- rhombohedral scandium nitride (Sc3N2) [R-3m]: r2SCAN, harmonic lowest optical phonon at Γ (negative if imaginary) by r2SCAN 143 cm⁻¹, highest phonon at Γ without the LO shift by r2SCAN 526 cm⁻¹, lowest phonon among the waves that double the cell (negative if imaginary) by r2SCAN 33 cm⁻¹, most imaginary phonon (negative, or 0 if there is none) by r2SCAN 0 cm⁻¹, top of the phonon spectrum by r2SCAN 557 cm⁻¹, mean phonon frequency by r2SCAN 338 cm⁻¹
- SrYPd2 [Amm2]: r²SCAN net magnetic moment 0.00 μB per atom